LaCuSi (P63/mmc) (face: (0 0 1), rich: La) was studied in DFT-r2SCAN, where its surface energy γ of the energetically favored (001) termination at the lanthanum-rich limit equals 0.76 J m⁻² and its work function of the most stable (001) termination in the La-rich limit equals 3.21 eV.